GGA-PBEsol predicts that the AgAuCa6(100) surface (I4/mmm, #139) (13.0 Å thick film) has a density of states within about 0.2 eV of the Fermi level of 0.942 states/eV per atom.
r2SCAN+SOC predicts that a neutral Si-site vacancy (site 3 of 4) in GeSi2Sn2 (P1, #1) (supercell size: 30 atoms, reference: pure elements) (remark: doubtful: it includes the strain energy of another functional's geometry) has a formation energy of 2.60 eV.